{"compound": "Cd4P5I", "space_group": "I-4", "method": "the Wannier-Mott model (on r²SCAN's masses and permittivity)", "exciton radius in the hydrogenic Wannier-Mott model [Å]": 51.3, "Wannier-Mott exciton binding energy [eV]": 0.016}